Simulation summary

With HSE06, we obtain for Fe2Ta [P63/mmc] a site-resolved spin magnetic moment of Ta of 0.54 μB and a site-resolved spin magnetic moment of Fe of 3.04 μB. Calculations on C15 TaV2 [Fd-3m] with OFR2 yield a site-resolved spin magnetic moment of Ta of 0.00 μB and a site-resolved spin magnetic moment of V of 0.00 μB. With RPBE, we obtain for TaCl3 [C2/m] a site-resolved spin magnetic moment of Ta of 0.00 μB.